Computed values

Crystal; System; Method; Remark; Shortest unit-cell edge [Å]; Intermediate unit-cell length [Å]; Longest lattice parameter [Å]; V_cell/Z [Å³]; Maximum atomic displacement from ideal positions [Å]
α-PbO2-type TiO2 with 4 P for Ti and 1 Ti vacancy in 12 formula units; lowest-energy config. found, stress σ = 0, s.g. P1; r²SCAN+rVV10; "not checked against measurements; the α-PbO2-type cell is probably only metastable; the α-PbO2-type cell is partly reconstructed; the α-PbO2-type cell's phonons weren't tested"; 4.735; 5.376; 5.600; 34.65; 1.58